Calculated properties

Formula, System, Functional, Remark, Result
amorphous InGaZnO4 cooled from the melt at 3 K/ps, "O atom (neighbours Ga at 1.93 Å (which has 4 O), Ga at 1.98 Å (5 O), Zn at 2.06 Å (4 O), In at 2.33 Å (6 O); 2.44 Å from the defect) at an O vacancy (charge 0; the missing O was bonded to 1 In, 1 Ga and 2 Zn; nearest metals Zn at 1.4 Å, Zn at 1.7 Å, In at 2.3 Å, Ga at 2.7 Å and Ga at 3.1 Å), smeared by 1 eV, energy axis anchored to the peak position measured for ZnO", r²SCAN with half a core hole, such values missed their lab check; a learned potential made the glass; includes a lasting rearrangement of the glass, X-ray absorption onset E_onset at the O K edge (0.25 Mb criterion) 532.22 eV; O K-edge absorption centroid position in the 528–548 eV window 538.55 eV; O K-edge NEXAFS peak position (1st of 2) 534.4 eV; O K-edge NEXAFS peak energy (2nd peak out of 2) 538.5 eV
SiMe4 adsorbed on α-cristobalite SiO2(101) with 2.4 OSiMe3 and 2.4 OH per nm², "coverage 0.61 per nm², intact", r²SCAN+rVV10, "distant slab atoms move, so it may depend on the cell's size; one of several forms of this termination", adsorption-induced deformation energy of the surface 0.03 eV; adsorbate distortion energy 0.01 eV; adsorbate-surface interaction energy E_int at the adsorbed geometry -0.39 eV; nonlocal vdW term of the adsorption energy -0.33 eV